DFT results

1. bare Mo(110), surface Mo atom (bonded to 10 Mo, and to F of the adsorbate; level with the adsorbate-free surface's top heavy atom; one of 2 alike) beside intact adsorbed CF3, coverage 0.89 per nm²: RPBE ΔSCF on r2SCAN+rVV10 geometries (remark: its lab check passed, but had no case like this) Mo 3d5/2 binding energy (referenced to the Fermi level, calibrated to one measured line) 227.78 eV, ΔBE(Mo 3d5/2) vs. the substrate peak -0.11 eV